r²SCAN gives Sn-substituted wurtzite ZnO (cation-site fraction 2.08%) with compensating cation vacancies (cation-site fraction 2.08%) (cell and ions relaxed to zero stress, single Zn46SnO48 SQS cell) (remark: the same calculation in r2SCAN+rVV10 missed its lab check) an ε∞,⊥ of 4.37 and an extraordinary component of the high-frequency dielectric tensor, E ∥ c of 4.41. r²SCAN+rVV10 gives Li/Ta co-substituted wurtzite GaN with cation-site fractions of 4.17% Li and 4.17% Ta (cell and ions relaxed to zero stress, single Ga44Li2Ta2N48 SQS cell) (remark: this method missed its lab check) an ε∞,⊥ of 5.50 and an extraordinary component of the high-frequency dielectric tensor, E ∥ c of 5.71.